At the r²SCAN level, Ag5Pd3 (#10) shows an average Pd-site bond length (first coordination sphere) of 2.823 Å.
At the r²SCAN level, InPd2SnBi (#12) shows an average Pd-site bond length (first coordination sphere) of 2.816 Å.